Computed values

| Crystal | Space group | Case | Functional | Result |
|---|---|---|---|---|
| LaIrSn3 | I4mm | (100) surface, 4.8 Å film | DFT (r2SCAN) | mean NN distance 2.744 Å; vertical distance between the film's topmost and bottommost nuclei 3.895 Å; shortest interatomic distance d_min 2.614 Å |
| cubic NiLuLiGe(1 1 0) | F-43m, No. 216 | 4.3 Å film | DFT (r2SCAN) | mean NN distance 2.418 Å; vertical distance between the film's topmost and bottommost nuclei 3.161 Å; shortest interatomic distance d_min 2.290 Å |
| hexagonal Cu5Si (pentacopper silicide) | P-62m, No. 189 | (10-10) surface, 15.2 Å film | DFT (r2SCAN) | mean NN distance 2.459 Å; vertical distance between the film's topmost and bottommost nuclei 13.78 Å; shortest interatomic distance d_min 2.376 Å |
| Ce2Pd2Cd | - | (100) film, about 12 Å thick, with La for the outermost Ce | DFT-PBEsol | mean NN distance 2.860 Å; z_max − z_min of the atomic positions 10.22 Å; distance from a substituted site to the nearest host atom in the film 2.924 Å |
| ZrTa3Al2C2 | P3m1 | (11-20) surface, 6.2 Å film | DFT (r2SCAN) | mean NN distance 2.249 Å; vertical distance between the film's topmost and bottommost nuclei 5.091 Å; shortest interatomic distance d_min 2.021 Å |
| 4Hb-TaS2 | P63/mmc | sheet, 1 layer | r2SCAN+D3(BJ) | mean NN distance 2.467 Å; z_max − z_min of the atomic positions 3.033 Å; a-axis length 3.371 Å |
| tetragonal BiAgSr(0 0 1) | P4/nmm, No. 129 | 15.0 Å film | DFT (r2SCAN) | mean NN distance 3.135 Å; vertical distance between the film's topmost and bottommost nuclei 12.03 Å; shortest interatomic distance d_min 3.035 Å |
| Zr2Al3 | P4/m | (110) surface, 14.0 Å film | DFT (r2SCAN) | mean NN distance 2.839 Å; vertical distance between the film's topmost and bottommost nuclei 12.99 Å; shortest interatomic distance d_min 2.724 Å |
| tetragonal Pt4Mo5(1 1 0) | I4/mmm, No. 139 | 17.7 Å film | DFT (r2SCAN) | mean NN distance 2.686 Å; vertical distance between the film's topmost and bottommost nuclei 15.73 Å; shortest interatomic distance d_min 2.612 Å |
| monoclinic Hg2Cd3S3Se2(1 0 0) | C2, No. 5 | 18.8 Å film | hybrid DFT (HSE06) | mean NN distance 2.503 Å; vertical distance between the film's topmost and bottommost nuclei 18.55 Å; shortest interatomic distance d_min 2.298 Å |
| orthorhombic CuAu3(1 0 0) | Pmmn, No. 59 | 11.6 Å film | DFT (r2SCAN) | mean NN distance 2.766 Å; vertical distance between the film's topmost and bottommost nuclei 9.467 Å; shortest interatomic distance d_min 2.723 Å |
| monoclinic In2CuSb2(0 0 1) | P21/c, No. 14 | 11.2 Å film | DFT (r2SCAN) | mean NN distance 2.630 Å; vertical distance between the film's topmost and bottommost nuclei 10.62 Å; shortest interatomic distance d_min 2.572 Å |
| monoclinic RuLiO3(0 0 1) | P21/m, No. 11 | 7.1 Å film | DFT (r2SCAN) | mean NN distance 1.863 Å; vertical distance between the film's topmost and bottommost nuclei 6.555 Å; shortest interatomic distance d_min 1.793 Å |
| Ta3As | I-4 | (100) surface, 12.9 Å film | DFT (r2SCAN) | mean NN distance 2.601 Å; vertical distance between the film's topmost and bottommost nuclei 11.82 Å; shortest interatomic distance d_min 2.557 Å |
| orthorhombic MoW2Nb2(1 1 0) | Fmm2, No. 42 | 7.8 Å film | DFT (r2SCAN) | mean NN distance 2.618 Å; vertical distance between the film's topmost and bottommost nuclei 6.440 Å; shortest interatomic distance d_min 2.501 Å |
| NbWSi2C4 | P3m1 | (11-20) surface, 6.3 Å film | DFT (r2SCAN) | mean NN distance 1.886 Å; vertical distance between the film's topmost and bottommost nuclei 5.094 Å; shortest interatomic distance d_min 1.763 Å |
| rhombohedral BiIn5(10-10) | R32, No. 155 | 9.9 Å film | DFT (r2SCAN) | mean NN distance 3.078 Å; vertical distance between the film's topmost and bottommost nuclei 8.118 Å; shortest interatomic distance d_min 3.031 Å |
| orthorhombic SnLa(0 0 1) | Cmcm, No. 63 | 8.8 Å film | DFT (r2SCAN) | mean NN distance 3.102 Å; vertical distance between the film's topmost and bottommost nuclei 6.815 Å; shortest interatomic distance d_min 2.903 Å |
| BaNi3 | R-3m | (11-20) surface, 6.1 Å film | DFT (r2SCAN) | mean NN distance 2.464 Å; vertical distance between the film's topmost and bottommost nuclei 4.818 Å; shortest interatomic distance d_min 2.307 Å |
| rhombohedral ScCaSe2(10-10) | R-3m, No. 166 | 3.4 Å film | DFT (r2SCAN) | mean NN distance 2.638 Å; vertical distance between the film's topmost and bottommost nuclei 3.549 Å; shortest interatomic distance d_min 2.436 Å |
| rhombohedral WNbTa2C4(11-20) | R3m, No. 160 | 7.8 Å film | DFT (r2SCAN) | mean NN distance 2.105 Å; vertical distance between the film's topmost and bottommost nuclei 6.514 Å; shortest interatomic distance d_min 1.998 Å |
| SrAl2Te4 | - | (100) film, about 12 Å thick (on the ordered crystal's own axes), with Se for the outermost Te | DFT-PBEsol | mean NN distance 2.659 Å; z_max − z_min of the atomic positions 10.70 Å; distance from a substituted site to the nearest host atom in the film 2.406 Å |
| monoclinic NiMnLa2O6(0 1 0) | P21/c, No. 14 | 10.8 Å film | hybrid DFT (HSE06) | mean NN distance 1.983 Å; vertical distance between the film's topmost and bottommost nuclei 10.20 Å; shortest interatomic distance d_min 1.784 Å |
| trigonal RaAs2O6(10-11) | P-31m, No. 162 | 13.9 Å film | hybrid DFT (HSE06) | mean NN distance 1.898 Å; vertical distance between the film's topmost and bottommost nuclei 12.57 Å; shortest interatomic distance d_min 1.672 Å |